Simulation summary

SnGe3O8 [Immm] by vdW-DF-cx (remark: doubtful: it includes the strain energy of another functional's geometry) → energy of mixing from SnO2 and GeO2 in the P42/mnm structure 32.55 meV/atom
SnGeO4 [I41md] by DFT (PBEsol) → energy of mixing from SnO2 and GeO2 in the P42/mnm structure 41.98 meV/atom